Calculations on LiAgS (Cmme) with r2SCAN-L yield a formation energy of -0.82 eV/atom. With r²SCAN, we obtain for CrB-type NiB (shear strain of +3% between the [010] and [100] directions) a lowest optical phonon at the zone centre (negative if imaginary) of 204.7 cm⁻¹. With mTASK, we obtain for CaO2 (Pna2_1) (-3% biaxial strain in (001), no Poisson relaxation) a computed smallest direct gap of 5.547 eV. With MACE-MPA-0 (machine-learned potential), we obtain for MnAlF5 (Immm) a lowest optical phonon at the zone centre (negative if imaginary) of 64.79 cm⁻¹. With r²SCAN, we obtain for Ga4GeO4 (I-4) a density of 4.913 g/cm³, a mean distance to the nearest neighbour of 1.960 Å, a lattice constant a of 7.436 Å, a lattice constant c of 5.079 Å and a mean distance from the Ge site to its 4 nearest neighbours of 2.328 Å. With GGA-PBEsol, we obtain for LuNi2Si2 (I4/mmm) a volume of 14.1 Å³/atom. With HISS+SOC, we obtain for Rb2In2SiGe3O12 (P1) a computed smallest direct gap of 5.530 eV. Calculations on LuWO4 (P2/c) ((010) plane strained biaxially by +0.8%) with GGA-PBEsol yield a computed band gap of 0.00 eV. With GGA-PBEsol, we obtain for Zn4SSe2Te (I-42m) (remark: without LO-TO splitting) a highest zone-center phonon of 296 cm-1. With GGA-PBEsol, we obtain for MgHg2Zn2S5 (I-4m2) a volume of 22.2 Å³/atom. Calculations on BaTiO3 (Amm2) (shear strain of +3% between the [010] and [001] directions) with MACE-MPA-0 (machine-learned potential) yield an energy relative to the unstrained cell of 0.640 meV/atom and a shear stress of 0.509 GPa. With DFT-LDA, we obtain for MoV2 (I4_1/amd) a density of states within about 0.4 eV of the Fermi level of 0.884 states/eV per atom. With HSE06+BSE, we obtain for BeC2 (P4_2/mnm) a refractive index at 589 nm with excitons of 2.659. Calculations on TiMo2Pt2Al3 (P4mm) with r2SCAN-L yield a computed band gap of 0.00 eV. With optB88-vdW, we obtain for TeSe2 (R-3m) a volume of 29.2 Å³/atom. With r²SCAN, we obtain for LuYTa2O8 (P2) an electron effective mass of 1.85 m_e. With MACE-MPA-0 (machine-learned potential), we obtain for delafossite YCuO2 (R-3m) a volume of 15.9 Å³/atom. With SevenNet-0+D3(BJ) (machine-learned potential), we obtain for Ag2AlInSeS3 (P1) a transverse speed of sound in a polycrystal of 1.689 km/s and an elastic Debye temperature of 198.8 K. Calculations on MoSi (P2_13) (using the VSi cell parameters) with r²SCAN yield a lowest optical phonon at the zone centre (negative if imaginary) of 142.3 cm⁻¹. Calculations on Cd4SeTe3 (I-42m) with HISS+SOC yield a computed smallest direct gap of 1.538 eV. Calculations on PdPt5Ge3 (Amm2) with HSE yield a computed band gap of 0.00 eV. With r2SCAN+D3(BJ), we obtain for N4I3BrCl4 (P-1) a mean distance from I to its 2 nearest neighbours of 2.565 Å. Calculations on Hg3ZnS2Te2 (Pmm2) (+2.4% biaxial strain in (001), no Poisson relaxation) with HSE yield a computed smallest direct gap of 0.158 eV. Calculations on SrRhSb (P6_3/mmc) with GGA-PBEsol yield a density of states within about 0.2 eV of the Fermi level of 0.853 states/eV per atom, a Drude plasma energy (mean over directions) of 4.432 eV, a Drude plasma energy (in the basal plane) of 5.150 eV, a Drude plasma energy (along c) of 2.425 eV, a resistivity times mean free path, ρλ (mean over directions) of 14.71 10⁻¹⁶ Ω m² and a resistivity times mean free path, ρλ (in the basal plane) of 11.68 10⁻¹⁶ Ω m².